Formula  Symmetry  Functional  Result
silica  P1, triclinic  r²SCAN shifted to the HSE06 gap  onset of direct absorption at 1 per μm 9.14 eV; theoretical onset above band gap 1.59 eV; onset of direct absorption at 10 per μm 9.55 eV; direct absorption at 589 nm 0.00 per μm; efficiency of an ideal solar cell 0.5 μm thick by direct absorption 0.0 %
Ca2Ge2Si  C2/m, monoclinic  r²SCAN  elastic constant (C11) 81.4 GPa; elastic constant (C12) 31.7 GPa; elastic constant (C13) 30.0 GPa; elastic constant (C22) 88.6 GPa; elastic constant (C23) 37.8 GPa; elastic constant (C33) 100 GPa
ordered CaNi2Sn0.5Si0.5  P-3m1, trigonal  r²SCAN  states at the Fermi level 0.53 per eV per atom
Mg3IrIn  P21/m, monoclinic  r²SCAN  shear modulus 26.7 GPa; Young's modulus 71.7 GPa; Poisson ratio 0.34; density 6.87 g/cm³; hydrostatic bulk modulus 72.2 GPa; universal anisotropy index 1.8